Computed values

CoNiCu3 (I4mm), (110) surface, 5.3 Å film by r2SCAN+rVV10 (remark: doubtful: it includes the strain energy of another functional's geometry) → E_surf 2.3 J m-2
CoNi3Al3(110) (Imm2), slab thickness = 10.5 Å by BLYP (remark: doubtful: it includes the strain energy of another functional's geometry) → E_surf 0.8 J m-2
BaSrPdGa(11-20) (R3m), slab thickness = 4.4 Å by MACE-MPA-0 (machine-learned potential) → E_surf 0.5 J m-2
ScZrPtPd(110) (F-43m), slab thickness = 9.3 Å by PBEsol → E_surf 1.4 J m-2
CaCu2S2(11-20) (P-3m1), slab thickness = 7.7 Å by MACE-MPA-0 (machine-learned potential) → E_surf 0.5 J m-2
TiPdSi(10-10) (P-62m), slab thickness = 14.7 Å by r2SCAN+SOC → E_surf 2.2 J m-2
SmZn2Al2(100) (I4/mmm), slab thickness = 4.1 Å by PBEsol (remark: not the ground state) → E_surf 1.3 J m-2
ordered GaP0.4Sb0.6(100) (Imm2), slab thickness = 4.1 Å by r2SCAN-L (remark: doubtful: it includes the strain energy of another functional's geometry) → E_surf 0.5 J m-2
PdSn(10-10) (P63/mmc), slab thickness = 7.1 Å by N12 (remark: doubtful: it includes the strain energy of another functional's geometry) → E_surf 0.8 J m-2
AuCu5(10-10) (P-62m), slab thickness = 15.6 Å by PBEsol → E_surf 1.7 J m-2
Na3HoCl6(010) (P21/c), slab thickness = 3.6 Å by PET-OMat-S+D3(BJ) (machine-learned potential) → E_surf 0.5 J m-2
La6CN2(110) (P-1), slab thickness = 9.3 Å by PBEsol (remark: doubtful: the cells may differ in a second way, such as a distortion that only some of them made, so their differences needn't come from the stated change) → E_surf 0.8 J m-2
MnAu2Ga (Fm-3m), (110) surface, 4.5 Å film by PBEsol+SOC → E_surf 1.0 J m-2
La2TaN3O(100) (Immm), slab thickness = 9.9 Å by r2SCAN+rVV10 → E_surf 1.6 J m-2
CaAuAs(11-20) (P-6m2), slab thickness = 10.8 Å by BEEF-vdW (remark: doubtful: it includes the strain energy of another functional's geometry) → E_surf 0.7 J m-2
BaCu4P2(10-11) (R-3m), slab thickness = 6.9 Å by r2SCAN (remark: doubtful: the cells may differ in a second way, such as a distortion that only some of them made, so their differences needn't come from the stated change) → E_surf 0.8 J m-2